{"formula": "amorphous HfO₂ with a CaLu overlayer", "xc": "r2SCAN", "remark": "a learned potential made the glass", "work function of the parted electrode [eV]": 2.941, "unrelaxed work of separation [J/m²]": 3.466}
{"formula": "largely disordered PdZr on amorphous HfSiO4 with 7 O/nm² between them", "xc": "r2SCAN", "remark": "a learned potential made the glass", "work function of the parted electrode [eV]": 3.896}